1. c-BN:C (F-43m) with C_B on 1.56% of B sites, 1.3×10²¹ cm⁻³, periodic array of neutral dopants, at the undoped r2SCAN lattice, a competing form, site symmetry -43m: r2SCAN (remark: not checked against measurements) energy above the ground-state defect configuration with 3m site symmetry 0.45 eV, mean C nearest-neighbour bond length 1.510 angstrom, off-centre displacement of carbon 0.00 angstrom